Simulation summary

Calculations on orthorhombic Al1 Co1 Cu1 in Imma with EAM (force field) yield an incompressibility of 120 GPa.

Calculations on Cu2HgTiS2Se2 in Fmm2 with SevenNet-0 (machine-learned potential) (remark: without LO-TO splitting) yield a highest Γ-point phonon frequency of 378 cm⁻¹.